Calculated properties

LuBiO2Cl2 (#51); r2SCAN+rVV10; formation energy: -2.44 eV/atom
Rb3NbO2(O2)2 (P1); r²SCAN; formation energy: -1.85 eV/atom
MgBe5N4 (#10); GGA-PBE; formation energy: -1.00 eV/atom
Sr2La6O11 (#12); r²SCAN; formation energy: -3.47 eV/atom